formula & theory & remark & log10(k$_{f}$/s⁻¹) at 200 °C, per site at unit coverages & log10(k$_{f}$/s⁻¹) at 300 °C, per site at unit coverages & log10(k$_{f}$/s⁻¹) at 400 °C, per site at unit coverages & 300 °C reverse rate constant per site at unit coverages, log10(k/s⁻¹) \\
\hline
reaction TiCpCl3* + Si* → TiCpCl2* + SiCl* on Si/Ti-terminated C54-TiSi2(131) (axes a < b < c) & harmonic transition-state theory on r2SCAN+rVV10//rev-vdW-DF2 & the same calculation in rev-vdW-DF2 missed its lab check on barriers; the barrier may be too low, as DFT didn't follow the whole path & 4.7 & 6.0 & 6.9 & 0.7 \\